Simulation summary

carbon dioxide (P4$_2$/mnm), at 1 GPa / rVV10 / lowest Γ-point phonon frequency excluding acoustic modes (imaginary reported as negative) 116.3 cm-1
Au$_2$CdGeSe$_3$Te (Cm) / PET-MAD-S 1.6 (machine-learned potential) / lowest Γ-point phonon frequency excluding acoustic modes (imaginary reported as negative) 28.05 cm-1